The reaction O-Si(nPr)Cl2* + H2O → O-SiCl2(OH)* + C3H8 (co-reactant's ligand exchange; following O-H* + Si(nPr)Cl3 → O-Si(nPr)Cl2* + HCl; the grafted Si is bonded to one O of the surface) on hydroxylated α-cristobalite SiO2(101) with 4.9 single silanols per nm² (1.63 nm² cell) was studied in RPBE//r2SCAN+rVV10 (remark: not checked against measurements), where its reactant adsorption energy (negative if bound) equals -0.44 eV, its reaction energy after desorption of the gaseous product, relative to the separated reactants equals -1.26 eV, its energy of reaction from isolated reactants to isolated products, at the best site identified equals -1.38 eV, its ΔE_rxn from the separated reactants to the adsorbed products, prior to desorption equals -1.11 eV and its ΔE_des of the gaseous product equals -0.15 eV.
Within HSE06-D3(BJ)//r2SCAN+rVV10, the etch step (*Si)2SiCl2 + H2O(g) → (*Si)SiCl2(OH) + *SiH (H2O breaking the Si-Si back bond; once the site has reacted with 1 Cl2) on Si(100)(2×1) with two Cl atoms per dimer (one on each Si) (1.18 nm² cell) (remark: not checked against measurements; includes the strain of a crowded layer) is found to have an E_ads of the reactant (negative if bound) of -0.15 eV and an energy change on forming the product from the separated reactants of -1.42 eV.
The etch step (*GeCl)(*Si)2SiCl + HCl(g) → (*Si)2SiCl2 + *GeHCl (HCl breaking the Si-Ge dimer bond) on Si0.5Ge0.5(100)-(2×1), with one Cl on each dimer atom (at the Si that starts bonded to Cl at 2.05, Si at 2.34, Si at 2.36 and Ge at 2.47 Å, whose 2.47 Å bond breaks, 1.22 nm² cell) was studied in HSE06-D3(BJ)//r2SCAN+rVV10 (remark: not checked against measurements; one random arrangement of the alloy), where its E_ads of the reactant (negative if bound) equals -0.18 eV and its energy change on forming the product from the separated reactants equals -0.10 eV.